Calculated properties

With RPBE, we obtain for a sheet of HfSTe (remark: doubtful) an electron affinity χ of 4.66 eV.

Calculations on a 2D sheet of PtP2SnSe6 in No. 5 (1L) with rev-vdW-DF2 yield an electron affinity χ of 4.62 eV.